Simulation summary

Task: estimate the PBEsol + Landauer transport result for the fcc Ir(111)/H (6.9 atoms/nm²)/fcc Ir(111) interface (listed from the bottom up, close-packed rows parallel, the two leads aligned) (remark: the same calculation in r2SCAN missed its lab check on sharp joins of pure metals; an idealized interface).
Answer: ASR (area-specific resistance) 0.134 fΩ m², average probability of electron reflection 20.4 % and conductance per area from the Landauer formula 1.523 ×10¹⁵ S/m²

Q: What does PBEsol+SOC + Landauer transport give for the bcc W(110)/fcc Al(111) interface (listed from the bottom up, matched at 14:15 surface cells, strained by up to 1.6%, each crystal's close-packed rows turned from the last one's by 11°) (remark: the same calculation in r2SCAN missed its lab check; an idealized interface)?
A: The ASR (area-specific resistance) is 2.00 fΩ m², the average electron reflection coefficient, incident from the bottom W is 54.5 %, the mean electron reflectivity seen from the upper Al is 78.0 % and the conductance per area from the Landauer formula is 0.3319 ×10¹⁵ S/m².

Q: What does r2SCAN + Landauer transport give for the Σ59 (553)[1-10] symmetric tilt grain boundary in fcc Al (remark: this method missed its lab check)?
A: The ASR (area-specific resistance) is 0.370 fΩ m², the average probability of electron reflection is 33.9 % and the conductance per area from the Landauer formula is 0.9142 ×10¹⁵ S/m².

Q: What does PBEsol + Landauer transport give for the Σ97 (978)[11-2] symmetric tilt grain boundary in bcc Mo (remark: the same calculation in r2SCAN missed its lab check)?
A: The ASR (area-specific resistance) is 0.751 fΩ m², the average probability of electron reflection is 48.4 % and the conductance per area from the Landauer formula is 0.6451 ×10¹⁵ S/m².